Computed values

Calculations on a pair of neutral He and Re atoms in vacuum (most stable electronic state found, E = 0 for the dissociated atoms) with scalar-relativistic Hartree-Fock (remark: not checked against measurements) yield an interaction energy at a separation of 0.1 Å of 9246.0 eV, an interaction energy at a separation of 0.125 Å of 6319.4 eV, an interaction energy at a separation of 0.15 Å of 4514.6 eV, an interaction energy at a separation of 0.2 Å of 2501.1 eV, an interaction energy at a separation of 0.25 Å of 1518.4 eV and an interaction energy at a separation of 0.3 Å of 993.3 eV.
With scalar-relativistic Hartree-Fock, we obtain for a pair of neutral F and Zn atoms in vacuum (most stable electronic state found, E = 0 for the dissociated atoms) (remark: not checked against measurements) an interaction energy at a separation of 0.45 Å of 718.7 eV, an interaction energy at a separation of 0.5 Å of 518.6 eV, an interaction energy at a separation of 0.6 Å of 288.5 eV, an interaction energy at a separation of 0.7 Å of 171.2 eV, an interaction energy at a separation of 0.8 Å of 105.3 eV and an interaction energy at a separation of 0.9 Å of 64.30 eV.
With scalar-relativistic LDA, we obtain for a pair of neutral F and Br atoms in vacuum (most stable electronic state found, E = 0 for the dissociated atoms) (remark: not checked against measurements) an interaction energy at a separation of 1.6 Å of -3.640 eV.
Calculations on an isolated pair of neutral C and Mg atoms (lowest electronic state found, relative to the separate atoms) with scalar-relativistic CCSD(T) (remark: not checked against measurements) yield an interaction energy at a separation of 0.07 Å of 9409.5 eV, an interaction energy at a separation of 0.1 Å of 5602.9 eV, an interaction energy at a separation of 0.125 Å of 3933.2 eV, an interaction energy at a separation of 0.15 Å of 2896.3 eV, an interaction energy at a separation of 0.2 Å of 1750.4 eV and an interaction energy at a separation of 0.25 Å of 1166.7 eV.
With scalar-relativistic r2SCAN, we obtain for a pair of neutral Mo and La atoms in vacuum (most stable electronic state found, E = 0 for the dissociated atoms) (remark: not checked against measurements) an interaction energy at a separation of 0.8 Å of 639.6 eV, an interaction energy at a separation of 0.9 Å of 404.1 eV and an interaction energy at a separation of 1 Å of 257.6 eV.
With scalar-relativistic r2SCAN, we obtain for a pair of neutral K and Mn atoms in vacuum (most stable electronic state found, E = 0 for the dissociated atoms) (remark: not checked against measurements) an interaction energy at a separation of 0.5 Å of 926.9 eV, an interaction energy at a separation of 0.6 Å of 532.0 eV, an interaction energy at a separation of 0.7 Å of 294.3 eV, an interaction energy at a separation of 0.8 Å of 171.0 eV, an interaction energy at a separation of 0.9 Å of 108.5 eV and an interaction energy at a separation of 1 Å of 71.53 eV.
With scalar-relativistic LDA, we obtain for a pair of neutral Sb and Bi atoms in vacuum (most stable electronic state found, E = 0 for the dissociated atoms) (remark: not checked against measurements) an interaction energy at a separation of 0.4 Å of 9066.9 eV, an interaction energy at a separation of 0.45 Å of 6377.7 eV, an interaction energy at a separation of 0.5 Å of 4644.7 eV, an interaction energy at a separation of 0.6 Å of 2619.4 eV, an interaction energy at a separation of 0.7 Å of 1526.2 eV and an interaction energy at a separation of 0.8 Å of 928.6 eV.
Calculations on a pair of neutral As and W atoms in vacuum (most stable electronic state found, E = 0 for the dissociated atoms) with scalar-relativistic ωB97M-V (remark: not checked against measurements) yield an interaction energy at a separation of 0.35 Å of 8406.0 eV, an interaction energy at a separation of 0.4 Å of 5710.5 eV, an interaction energy at a separation of 0.45 Å of 4016.5 eV, an interaction energy at a separation of 0.5 Å of 2888.5 eV, an interaction energy at a separation of 0.6 Å of 1517.3 eV and an interaction energy at a separation of 0.7 Å of 834.1 eV.
Calculations on an isolated pair of neutral S and Y atoms (lowest electronic state found, relative to the separate atoms) with scalar-relativistic CCSD(T) (remark: not checked against measurements; less sure, as one determinant describes the pair poorly) yield an interaction energy at a separation of 1.2 Å of 51.79 eV.
Calculations on a pair of neutral Ni and Y atoms in vacuum (most stable electronic state found, E = 0 for the dissociated atoms) with scalar-relativistic Hartree-Fock (remark: not checked against measurements) yield an interaction energy at a separation of 1.2 Å of 42.53 eV, an interaction energy at a separation of 1.3 Å of 27.41 eV, an interaction energy at a separation of 1.4 Å of 18.19 eV, an interaction energy at a separation of 1.5 Å of 12.66 eV, an interaction energy at a separation of 1.6 Å of 9.432 eV and an interaction energy at a separation of 1.8 Å of 5.899 eV.
With scalar-relativistic Hartree-Fock, we obtain for a pair of neutral Cr and W atoms in vacuum (most stable electronic state found, E = 0 for the dissociated atoms) (remark: not checked against measurements) an interaction energy at a separation of 0.3 Å of 9829.5 eV, an interaction energy at a separation of 0.35 Å of 6544.7 eV, an interaction energy at a separation of 0.4 Å of 4446.8 eV, an interaction energy at a separation of 0.45 Å of 3095.2 eV, an interaction energy at a separation of 0.5 Å of 2213.2 eV and an interaction energy at a separation of 0.6 Å of 1200.9 eV.
With scalar-relativistic LDA, we obtain for the isolated neutral Li–Li diatomic system (most stable electronic state found, E = 0 for the dissociated atoms) (remark: not checked against measurements) an interaction energy at a separation of 0.6 Å of 28.51 eV, an interaction energy at a separation of 0.7 Å of 17.87 eV, an interaction energy at a separation of 0.8 Å of 11.76 eV, an interaction energy at a separation of 0.9 Å of 8.188 eV, an interaction energy at a separation of 1 Å of 6.030 eV and an interaction energy at a separation of 1.1 Å of 4.655 eV.
Calculations on an isolated pair of neutral Kr and In atoms (lowest electronic state found, relative to the separate atoms) with scalar-relativistic ωB97M-V (remark: not checked against measurements) yield an interaction energy at a separation of 0.7 Å of 888.8 eV, an interaction energy at a separation of 0.8 Å of 544.8 eV, an interaction energy at a separation of 0.9 Å of 335.3 eV, an interaction energy at a separation of 1 Å of 212.0 eV, an interaction energy at a separation of 1.1 Å of 138.6 eV and an interaction energy at a separation of 1.2 Å of 93.22 eV.
Calculations on a pair of neutral Sb and Re atoms in vacuum (most stable electronic state found, E = 0 for the dissociated atoms) with scalar-relativistic LDA (remark: not checked against measurements) yield an interaction energy at a separation of 0.4 Å of 8320.1 eV, an interaction energy at a separation of 0.45 Å of 5754.2 eV, an interaction energy at a separation of 0.5 Å of 4110.6 eV, an interaction energy at a separation of 0.6 Å of 2248.6 eV, an interaction energy at a separation of 0.7 Å of 1284.8 eV and an interaction energy at a separation of 0.8 Å of 755.3 eV.
Calculations on a pair of neutral Ca and Mn atoms in vacuum (most stable electronic state found, E = 0 for the dissociated atoms) with scalar-relativistic Hartree-Fock (remark: not checked against measurements) yield an interaction energy at a separation of 0.2 Å of 9491.1 eV, an interaction energy at a separation of 0.25 Å of 5924.3 eV, an interaction energy at a separation of 0.3 Å of 3848.9 eV, an interaction energy at a separation of 0.35 Å of 2578.4 eV, an interaction energy at a separation of 0.4 Å of 1794.7 eV and an interaction energy at a separation of 0.45 Å of 1298.1 eV.
Calculations on a pair of neutral Mo and Pd atoms in vacuum (most stable electronic state found, E = 0 for the dissociated atoms) with scalar-relativistic ωB97M-V (remark: not checked against measurements) yield an interaction energy at a separation of 0.3 Å of 11327.3 eV, an interaction energy at a separation of 0.35 Å of 7784.9 eV, an interaction energy at a separation of 0.4 Å of 5388.6 eV, an interaction energy at a separation of 0.45 Å of 3807.9 eV, an interaction energy at a separation of 0.5 Å of 2783.5 eV and an interaction energy at a separation of 0.6 Å of 1590.3 eV.
Calculations on a pair of neutral Be and Tc atoms in vacuum (most stable electronic state found, E = 0 for the dissociated atoms) with scalar-relativistic MP2 (remark: not checked against measurements; less sure, as one determinant describes the pair poorly) yield an interaction energy at a separation of 2 Å of -0.215 eV.
With scalar-relativistic CCSD(T), we obtain for a pair of neutral Mn and Te atoms in vacuum (most stable electronic state found, E = 0 for the dissociated atoms) (remark: not checked against measurements; less sure, as one determinant describes the pair poorly) an interaction energy at a separation of 1.4 Å of 31.09 eV.
With scalar-relativistic PBE0, we obtain for a pair of neutral He and Ar atoms in vacuum (most stable electronic state found, E = 0 for the dissociated atoms) (remark: the same calculation in r2SCAN missed its lab check on noble gases' repulsion below 80 eV) an interaction energy at a separation of 1.2 Å of 10.61 eV, an interaction energy at a separation of 1.3 Å of 7.653 eV, an interaction energy at a separation of 1.4 Å of 5.458 eV, an interaction energy at a separation of 1.5 Å of 3.855 eV, an interaction energy at a separation of 1.6 Å of 2.699 eV and an interaction energy at a separation of 1.8 Å of 1.295 eV.
With scalar-relativistic CCSD(T), we obtain for a pair of neutral C and In atoms in vacuum (most stable electronic state found, E = 0 for the dissociated atoms) (remark: not checked against measurements) an interaction energy at a separation of 1.6 Å of 1.265 eV, an interaction energy at a separation of 1.8 Å of -1.358 eV and an interaction energy at a separation of 2 Å of -2.465 eV.
With scalar-relativistic Hartree-Fock, we obtain for a pair of neutral Zr and Ba atoms in vacuum (most stable electronic state found, E = 0 for the dissociated atoms) (remark: not checked against measurements) an interaction energy at a separation of 2.4 Å of 1.725 eV and an interaction energy at a separation of 2.6 Å of 0.734 eV.
With scalar-relativistic LDA, we obtain for a pair of neutral He and Te atoms in vacuum (most stable electronic state found, E = 0 for the dissociated atoms) (remark: not checked against measurements) an interaction energy at a separation of 0.8 Å of 56.19 eV, an interaction energy at a separation of 0.9 Å of 34.58 eV, an interaction energy at a separation of 1 Å of 21.28 eV, an interaction energy at a separation of 1.1 Å of 13.12 eV, an interaction energy at a separation of 1.2 Å of 8.142 eV and an interaction energy at a separation of 1.3 Å of 5.114 eV.
With scalar-relativistic CCSD(T), we obtain for a pair of neutral Zr and I atoms in vacuum (most stable electronic state found, E = 0 for the dissociated atoms) (remark: not checked against measurements) an interaction energy at a separation of 1.5 Å of 40.47 eV, an interaction energy at a separation of 1.6 Å of 26.99 eV and an interaction energy at a separation of 1.8 Å of 10.55 eV.
Calculations on a pair of neutral Cd and W atoms in vacuum (most stable electronic state found, E = 0 for the dissociated atoms) with scalar-relativistic Hartree-Fock (remark: not checked against measurements; lacks spin-orbit coupling, which matters here) yield an interaction energy at a separation of 1.1 Å of 171.6 eV, an interaction energy at a separation of 1.2 Å of 113.3 eV, an interaction energy at a separation of 1.3 Å of 76.58 eV, an interaction energy at a separation of 1.4 Å of 52.63 eV, an interaction energy at a separation of 1.5 Å of 36.43 eV and an interaction energy at a separation of 1.6 Å of 25.62 eV.